{"formula": "hexagonal Cu3Si (copper silicide)", "sg": "P63/mmc", "xc": "r2SCAN", "plasma frequency [eV]": 7.09, "rms Fermi velocity [×10⁵ m/s]": 9.44, "resistivity times mean free path [×10⁻¹⁶ Ω m²]": 9.48, "lowest plasma frequency [eV]": 6.83, "highest plasma frequency [eV]": 7.59, "resistivity times mean free path along best axis [×10⁻¹⁶ Ω m²]": 8.34}
{"formula": "tetragonal intermetallic TiPdCu", "sg": "I4mm", "xc": "r2SCAN", "plasma frequency [eV]": 3.70, "rms Fermi velocity [×10⁵ m/s]": 3.80, "resistivity times mean free path [×10⁻¹⁶ Ω m²]": 14.7, "lowest plasma frequency [eV]": 3.19, "highest plasma frequency [eV]": 3.94, "resistivity times mean free path along best axis [×10⁻¹⁶ Ω m²]": 13.1}
{"formula": "Ba2AlNpS6", "sg": "Fm-3m", "xc": "r2SCAN", "plasma frequency [eV]": 1.39, "rms Fermi velocity [×10⁵ m/s]": 3.22, "resistivity times mean free path [×10⁻¹⁶ Ω m²]": 85.2, "spin polarisation of current [%]": 100}
{"formula": "monoclinic intermetallic CuAuZn4", "sg": "C2/m", "xc": "r2SCAN", "plasma frequency [eV]": 8.42, "rms Fermi velocity [×10⁵ m/s]": 13.2, "resistivity times mean free path [×10⁻¹⁶ Ω m²]": 9.45, "lowest plasma frequency [eV]": 7.99, "highest plasma frequency [eV]": 8.90, "resistivity times mean free path along best axis [×10⁻¹⁶ Ω m²]": 8.56}